HSE06 on r2SCAN geometries run on InGaZnO4 in the amorphous phase, Zn atom (bonded to 4 O; 3.66 Å from the defect) at an O vacancy holding one H (charge +1; as H on metal; the missing O was bonded to 2 Ga and 2 Zn; nearest metals Zn at 1.7 Å, Ga at 1.7 Å, Ga at 2.3 Å, Zn at 2.6 Å and Zn at 3.6 Å) (remark: such values missed their lab check; a learned potential made the glass) finished: ⁶⁷Zn quadrupole coupling constant (C_Q) = 20.8 MHz